{"formula": "a free-standing (011) film of 8 cation layers cut from polar orthorhombic (Pca21) Hf0.5Zr0.5O2", "case": "polar axis c, Hf and Zr in alternate planes, with 1 × (O added as a peroxide) on each face per 37 Å² cell, faces named by its polarization as cut", "xc": "r2SCAN+rVV10", "remark": "not checked against measurements", "bulk energy of the parent phase with respect to monoclinic P21/c bulk [meV per cation]": 38.7}